Computed values

| formula | symmetry | system | theory | remark | result |
|---|---|---|---|---|---|
| electron-induced cleavage of a free Se(SiH$_3$)$_2$ molecule into neutral Se(SiH$_3$), the SiH$_3$⁺ fragment ion and 2 outgoing electrons | - | - | CCSD(T)//ωB97X-D3(BJ) | not checked against measurements | thermochemical threshold energy at 0 K 11.34 eV |
| sinoite (Si$_2$ON$_2$) | - | substitutional Cl on the N site | r²SCAN with HSE06 band edges | such peaks were too low in GaN | emission peak if radiative (electron capture at charge +2) 1.11 eV |
| a free-standing (001) film of 6 cation layers cut from antipolar orthorhombic (Pbca) HfO2 | - | indexed on a 10.0 × 5.2 × 5.0 Å cell, with 2 × (O replaced by 2 F) on each face per 52 Å² cell | r²SCAN on r²SCAN+rVV10 geometries | not checked against measurements | surface energy (mean of both faces, relative to the crystal and free HF and H2O at 0 K) 0.26 J/m2; energy relative to the bulk monoclinic (P21/c) phase and free HF and H2O at 0 K 113.4 meV per cation; energy of the crystal that it was cut from relative to the bulk monoclinic (P21/c) phase 44.1 meV per cation; energy change from the bare film (per O replaced by 2 F, taking up HF and giving off H2O, negative if favorable) -2.710 eV; magnitude of the difference between its faces' vacuum levels 0.00 eV |
| polar Pca2₁ phase of HfO$_2$ with 6.25 cat.% Ni and compensating vacancies on 3.12% of O sites | - | stress-free, one quasi-random Hf30Ni2O62 cell | r²SCAN+rVV10 | - | mean Bader charge of Ni 1.30 e; mean Bader charge of Hf 2.73 e; mean Bader charge of O -1.36 e |
| pristine W(110) | - | reaction Ta(NMe2)5 → Ta(NMe2)4* + NMe2* (Ta(NMe2)5 = pentakis(dimethylamido)tantalum) at a full inhibitor layer of acetic acid (bound by AcOH → C2H3O2* + ½ H2; 7.4 per nm²), less one molecule per cell,, 1.48 nm² cell, gas at 10 Pa | transition-state theory on optB88-vdW//r²SCAN+rVV10 | not checked against measurements; from a constrained structure, not a true saddle; the inhibitors move aside, over an unknown barrier; with estimated vibrations | Arrhenius activation energy of the reaction from the adsorbed state (250 °C) 6.64 eV; log10 of the rate constant of the reaction from the adsorbed state in s⁻¹ (250 °C) -54.4; log10 of the reaction probability per collision (250 °C) -67.4 |
| (101) face of alpha-cristobalite SiO$_2$ carrying 4.9 hydroxyls per square nanometre as single silanols | - | C atom (in C8H12HfNO2; bonded to 3 H and N; one of 2 alike) of the adsorbed product of the step O-Hf(C5H5)(NMe2)2* + HCOOH → O-Hf(C5H5)(NMe2)(O2CH)* + HNMe2 (earlier: HfCp(NMe2)3 binds at O-H and loses NMe2 as HNMe2), coverage 0.61 per nm² | r²SCAN+rVV10 | the product may have lower forms | shortest bond length C-H 1.09 Å; longest bond length C-H 1.10 Å; bond length C-N 1.44 Å; height above the adsorbate-free surface's top heavy atom 2.5 Å |
| cubic SiC (3C, F-43m) with 3.7% of the carbon atoms replaced by boron (1.8×10²¹ cm⁻³) | - | periodic array of neutral dopants, at the undoped r2SCAN lattice | r2SCAN meta-GGA | not checked against measurements | mean linear lattice strain if the cell were freed 0.289 %; linear lattice strain per dopant density 1.61 Å³; calculated change in the band gap from the dopants' lattice strain alone 0.006 eV |
| pair of neutral F and Pt atoms in vacuum | - | lowest electronic state found, relative to the separate atoms | scalar-relativistic ωB97M-V | not checked against measurements; lacks spin-orbit coupling, which matters here | interaction energy (1.4 Å apart) 3.699 eV; interaction energy (1.5 Å apart) 0.044 eV; interaction energy (1.6 Å apart) -1.957 eV |
| Heusler GaNbNi$_2$ | - | r2SCAN structure | LAK | the lattice has imaginary phonons at 295 K in one or more functionals | ballistic conductance per area (across the (001) plane) 0.574 ×10¹⁵ S/m²; ballistic conductance per area (across the (110) plane) 0.594 ×10¹⁵ S/m²; ballistic conductance per area (across the (111) plane) 0.618 ×10¹⁵ S/m² |
| otherwise H-terminated Si(001)-(2×1) | - | reaction Si2H6(g) → Si2H5* + H* (dissociative adsorption) at the two atoms of one dimer (bare Si and bare Si), 2.36 nm² cell | rev-vdW-DF2//r²SCAN+rVV10 | not checked against measurements | adsorption energy before reaction (negative if bound) -0.43 eV; reaction energy (from the separated reactants to the product) -2.32 eV |
| NiSi$_2$ | - | non-close-packed step running along [11-2] on the (111) surface, fluorite structure, unreconstructed, terrace ending in a whole Si-Ni-Si layer, one layer high, from the vicinal (132) surface with terraces 7.6 Å wide, lowest-energy edge termination in PBEsol at midway chemical potentials, whose least coordinated atom is Si with 5 neighbours, stoichiometric, for the Ni atom with 7 neighbours within 2.80 Å | DFT (PBEsol) | - | outward displacement from the bulk site (normal to the vicinal surface) -0.02 Å; mean change in its bond lengths from the bulk 0.1 %; centre of its occupied d states (relative to the Fermi level) -3.07 eV |
| hcp Hf | P63/mmc | r2SCAN structure | LAK + Boltzmann transport with a constant mean free path | the same calculation in r2SCAN missed its lab check | apparent carrier density from the size of the mean Hall coefficient at 295 K 3.74 ×10²² cm⁻³; Hall mobility at 295 K per nm of mean free path 1.16 cm²/(V s) |